First-principles data

## PdSe2 (Pa-3), (001) surface, 12.5 Å film
DFT (PBE) results
average nearest-neighbour interatomic distance: 2.479 Å
geometric slab thickness excluding atomic radii: 11.08 Å
shortest interatomic contact: 2.408 Å

## AgSn2 (I4/mmm), (110) surface, film 9.1 angstroms in thickness
DFT (PBE) results
remark: doubtful
electronic density of states near the Fermi level (within about 0.2 eV): 0.546 states/eV per atom

## ordered Sn0.5Ge0.5Se1.25S0.75, 2D sheet
PET-OMat-S (machine-learned potential) results
enthalpy of mixing from the two-dimensional end members SnGeSe4 and SnGeS4 of the same structure type: 0.789 meV/atom

## ordered Ta0.5Nb0.5 (Pm-3m)
PET-OMAD-S (machine-learned potential) results
volume per atom: 17.6 Å^3/atom